PBEsol gives tetragonal Fe4CrV5 [P4/mmm] (remark: doubtful: the run may have ended in a false, metastable or unconverged electronic or spin state) a cell parameter along the c axis of 14.18 Å.